Calculated properties

clean Mo(110) vs. amorphous SiO2 with 4.1 OH/nm², initial uptake of MoCl5 after the inhibitor p-toluidine (100 Pa; a layer with a one-molecule gap in each cell wherever it stays), at 10 Pa precursor; transition-state theory on optB88-vdW//r2SCAN+rVV10 (no better than guessing on published processes) (remark: r2SCAN+rVV10 missed its lab check on sticking probabilities; first steps on ideal surfaces, not a film's selectivity; one patch of a glass that a learned potential made; the slab has a lower form; this approach missed its lab check on selectivity; uptake on Mo(110) may be too high; uptake on SiO2 may be too low); log10[uptake rate on Mo(110) / uptake rate on SiO2] at 250 °C: 0.0; log10[uptake rate on Mo(110) / uptake rate on SiO2] at 400 °C: 0.4; log10[uptake rate on Mo(110) / uptake rate on SiO2] at 550 °C: 1.0